Calculated properties

Crystal  Space group  Theory  Result
rhombohedral MoBO3(10-14) slab  R-3c, no. 167  r²SCAN+U  ionization energy 5.6 eV
monoclinic Ni2Ge (dinickel germanide)  C2/c, no. 15  r2SCAN  net magnetization 0.0 μB per atom